First-principles data

Q: What does r2SCAN give for a (11-20)-oriented surface of rhombohedral CoNiCu₂ [R-3m] (6.2 Å thick) (remark: doubtful: it includes the strain energy of another functional's geometry)?
A: The surface energy per unit area is 2.17 J/m^2.

Task: estimate the HSE06 result for monoclinic Ge₉Si₅ [Cm].
Answer: theoretical widest band gap in the vicinity of the Fermi level 1.018 eV and theoretical HOMO-LUMO gap 1.018 eV

Task: estimate the GFN1-xTB (tight binding) result for 2H-NbSe₂ (remark: doubtful: the cells may differ in a second way, such as a distortion that only some of them made, so their differences needn't come from the stated change).
Answer: density of states N(E) averaged over approximately E_F ± 0.4 eV 1.123 states/eV per atom

Q: What does HSE06+D3(BJ) give for a substitutional Bi impurity at the Hf site (site 1 of 2) in trigonal Hf₄TaSe₁₀ [P-3m1] (6.25% Bi doping)?
A: The density of states N(E) averaged over approximately E_F ± 0.4 eV is 0.147 states/eV per atom.

Task: estimate the PET-OMAD-S (machine-learned potential) result for MgNb2Ir3 [P4/mmm] (remark: without LO-TO splitting).
Answer: maximum zone-center phonon frequency (no LO-TO splitting) 311 cm-1

Task: estimate the r2SCAN+rVV10 result for a neutral missing Se atom (next to 3 Mo) in orthorhombic Mo₃ReS₄Se₄ [Pmm2] (24 atoms per supercell, pure elements as reference).
Answer: formation energy 3.05 eV

Q: What does PBE0 give for a substitutional Cu impurity at the Ca site in cubic CaF₂ [Fm-3m] (1 out of 8)?
A: The theoretical widest band gap in the vicinity of the Fermi level is 5.731 eV, the theoretical HOMO-LUMO gap is 5.731 eV, the net spin magnetic moment per cell is 1 μ_B and the maximum site-projected spin moment is 0.852 μ_B.
In experiments on undoped CaF2 (Fm-3m), the band gap is 12.0 eV (approximate value).

Q: What does r2SCAN+SOC give for Cd substituting for Al (next to 8 Al and 4 Ti) in TiTaAl4 [I-4m2] (1 in 16) (remark: doubtful: it includes the strain energy of another functional's geometry)?
A: The substitutional energy is 0.86 eV.